First-principles data

## gas-phase dissociative electron attachment e⁻ + iPrNH2 → NHiPr + H⁻, parent molecule: isopropylamine
ωB97M-V//ωB97X-D3(BJ) results
remark: not checked against measurements
0 K thermochemical threshold energy: 3.47 eV

## gas-phase dissociative ionization e⁻ + OiPr → iPr⁺ + O + 2 e⁻, parent molecule: isopropoxyl radical
CCSD(T)//ωB97X-D3(BJ) results
remark: not checked against measurements
0 K thermochemical threshold energy: 11.28 eV

## the gas-phase dissociative ionization e⁻ + Ti(OMe)4(OH2) → Ti(OMe)3(OH2)⁺ + OCH3 + 2 e⁻
B2GP-PLYP-D3(BJ)//ωB97X-D3(BJ) results
remark: not checked against measurements
0 K thermochemical threshold energy: 9.13 eV

## reaction GeCl$_{3}$Br(g) + e⁻ → GeCl$_{2}$Br⁺(g) + Cl⁻(g) + e⁻
r2SCAN-D4//ωB97X-D3(BJ) results
remark: not checked against measurements
0 K thermochemical threshold energy: 8.52 eV

## dissociative electron capture by gaseous CrOBr$_{3}$ to give CrOBr$_{2}$ + Br⁻
r2SCAN-D4//ωB97X-D3(BJ) results
remark: not checked against measurements
0 K thermochemical threshold energy: -1.12 eV

## the gas-phase dissociative electron attachment e⁻ + NbBr → Nb⁻ + Br
B2GP-PLYP-D3(BJ)//ωB97X-D3(BJ) results
remark: not checked against measurements; includes a large, rough spin-orbit shift; an atom's spin-orbit lowering may be too small
0 K thermochemical threshold energy: 3.33 eV

## gas-phase dissociative ionization e⁻ + CuCl(NMe3) → Cu(NMe3) + Cl⁺ + 2 e⁻
B2GP-PLYP-D3(BJ)//ωB97X-D3(BJ) results
remark: not checked against measurements
0 K thermochemical threshold energy: 17.92 eV

## gas-phase electron-impact dissociative ionization LaCl$_{2}$Br + e⁻ → Br⁺ + LaCl$_{2}$ + 2e⁻
ωB97M-V//ωB97X-D3(BJ) results
remark: not checked against measurements
0 K thermochemical threshold energy: 16.39 eV

## gas-phase dissociative ionization e⁻ + Et2S → CH3CH2S⁺ (rearranged) + C2H5 + 2 e⁻, parent molecule: diethyl sulfide
r2SCAN-D4//ωB97X-D3(BJ) results
remark: not checked against measurements
0 K thermochemical threshold energy: 9.93 eV

## the gas-phase dissociative electron attachment e⁻ + IrBr3 → IrBr2 + Br⁻
r2SCAN-D4//ωB97X-D3(BJ) results
remark: not checked against measurements
0 K thermochemical threshold energy: -1.00 eV

## gas-phase electron-impact dissociative ionization Mo(O)H$_{2}$ + e⁻ → H⁺ + Mo(O)H + 2e⁻
B2GP-PLYP-D3(BJ)//ωB97X-D3(BJ) results
remark: not checked against measurements
0 K thermochemical threshold energy: 16.50 eV

## ZrBr$_{2}$⁻ formation by electron attachment to gas-phase ZrClBr$_{2}$ with loss of a neutral chlorine atom
r2SCAN-D4//ωB97X-D3(BJ) results
remark: not checked against measurements; a ground state's spin is unsure
0 K thermochemical threshold energy: 4.07 eV

## reaction SbOBr$_{3}$(g) + e⁻ → SbBr$_{3}$⁺(g) + O⁻(g) + e⁻
CCSD(T)//ωB97X-D3(BJ) results
remark: not checked against measurements
0 K thermochemical threshold energy: 10.84 eV

## gas-phase ion-pair process e⁻ + P(NH$_{2}$)$_{3}$ → P(NH$_{2}$)$_{2}$⁺ + NH$_{2}$⁻ + e⁻
ωB97M-V//ωB97X-D3(BJ) results
remark: not checked against measurements
0 K thermochemical threshold energy: 8.79 eV

## gas-phase dissociative ionization e⁻ + AlCpMe2 → AlMe2 + Cp⁺ + 2 e⁻
B2GP-PLYP-D3(BJ)//ωB97X-D3(BJ) results
remark: not checked against measurements
0 K thermochemical threshold energy: 11.56 eV

## the gas-phase ion-pair formation e⁻ + PCl2(OEt) → PCl2⁻ + OEt⁺ (rearranged) + e⁻
PBE0-D3(BJ)//ωB97X-D3(BJ) results
remark: not checked against measurements
0 K thermochemical threshold energy: 8.43 eV

## MoFCl⁻ formation by electron attachment to gas-phase MoF$_{2}$Cl with loss of a neutral fluorine atom
CCSD(T)//ωB97X-D3(BJ) results
remark: not checked against measurements
0 K thermochemical threshold energy: 3.35 eV

## gas-phase dissociative attachment (e + InF(NH$_{2}$) → NH$_{2}$⁻ + InF)
PBE0-D3(BJ)//ωB97X-D3(BJ) results
remark: not checked against measurements
0 K thermochemical threshold energy: 0.29 eV

## gas-phase dissociative attachment (e + CoF$_{2}$(NH$_{2}$) → NH$_{2}$⁻ + CoF$_{2}$)
B2GP-PLYP-D3(BJ)//ωB97X-D3(BJ) results
remark: not checked against measurements
0 K thermochemical threshold energy: 0.75 eV

## the gas-phase dissociative ionization e⁻ + CrOBr2 → CrOBr + Br⁺ + 2 e⁻
r2SCAN-D4//ωB97X-D3(BJ) results
remark: not checked against measurements
0 K thermochemical threshold energy: 15.08 eV

## gas-phase electron-impact dissociative ionization TaCl(NH$_{2}$) + e⁻ → Cl⁺ + Ta(NH$_{2}$) + 2e⁻
B2GP-PLYP-D3(BJ)//ωB97X-D3(BJ) results
remark: not checked against measurements; a ground state's spin is unsure; spin-contaminated
0 K thermochemical threshold energy: 17.91 eV

## gas-phase dissociative ionization e⁻ + AlMe3(NHMe2) → AlMe2(NHMe2) + CH3⁺ + 2 e⁻
B2GP-PLYP-D3(BJ)//ωB97X-D3(BJ) results
remark: not checked against measurements
0 K thermochemical threshold energy: 13.39 eV

## reaction SiFClI(g) + e⁻ → SiFI⁺(g) + Cl⁻(g) + e⁻
B2GP-PLYP-D3(BJ)//ωB97X-D3(BJ) results
remark: not checked against measurements
0 K thermochemical threshold energy: 8.67 eV

## gas-phase dissociative ionization e⁻ + HfCl(OMe)2 → HfCl(OMe) + OCH3⁺ (rearranged) + 2 e⁻
PBE0-D3(BJ)//ωB97X-D3(BJ) results
remark: not checked against measurements; the spin-orbit correction may lower a closed shell slightly too much
0 K thermochemical threshold energy: 12.43 eV

## dissociative electron capture by gaseous SnCl$_{2}$I to give SnClI + Cl⁻
PBE0-D3(BJ)//ωB97X-D3(BJ) results
remark: not checked against measurements
0 K thermochemical threshold energy: -1.46 eV

## the gas-phase ion-pair formation e⁻ + C2H4 → CH2⁺ + CH2⁻ + e⁻, parent molecule: ethylene
ωB97M-V//ωB97X-D3(BJ) results
remark: not checked against measurements
0 K thermochemical threshold energy: 17.08 eV

## dissociative electron capture by gaseous IrO$_{2}$Cl$_{2}$ to give IrOCl$_{2}$ + O⁻
r2SCAN-D4//ωB97X-D3(BJ) results
remark: not checked against measurements
0 K thermochemical threshold energy: 2.15 eV

## dissociative electron capture by gaseous RhBr$_{3}$ to give RhBr$_{2}$ + Br⁻
r2SCAN-D4//ωB97X-D3(BJ) results
remark: not checked against measurements; a ground state's spin is unsure
0 K thermochemical threshold energy: -1.33 eV

## reaction PH$_{2}$Cl(g) + e⁻ → PHCl⁺(g) + H⁻(g) + e⁻
r2SCAN-D4//ωB97X-D3(BJ) results
remark: not checked against measurements
0 K thermochemical threshold energy: 11.70 eV

## gas-phase ion-pair formation e⁻ + Ru(NMe2) → Ru⁺ + NMe2⁻ + e⁻
B2GP-PLYP-D3(BJ)//ωB97X-D3(BJ) results
remark: not checked against measurements; an atom's spin-orbit lowering may be too small
0 K thermochemical threshold energy: 8.99 eV

## gas-phase reaction e + WH$_{6}$ → WH$_{5}$⁺ + H + 2e with rearrangement of the fragment ion
PBE0-D3(BJ)//ωB97X-D3(BJ) results
remark: not checked against measurements
0 K thermochemical threshold energy: 11.16 eV

## gas-phase ion-pair formation e⁻ + BH(OEt) → BH⁻ + OEt⁺ (rearranged) + e⁻
r2SCAN-D4//ωB97X-D3(BJ) results
remark: not checked against measurements
0 K thermochemical threshold energy: 11.28 eV